{"compound": "substitutional B on the Ta site 0.9 Å below the N-terminated ε-TaN(10-11) surface", "system": "B displaced from the lattice site after relaxation", "method": "rev-vdW-DF2", "remark": "this method missed its lab check on pure metals", "substitution energy of B for Ta (B referenced to gas-phase BH3 minus 3/2 H2, Ta to solid Ta) [eV]": 0.96, "segregation energy relative to the equivalent site 3.3 Å below the surface (negative if this site is favored) [eV]": -1.68}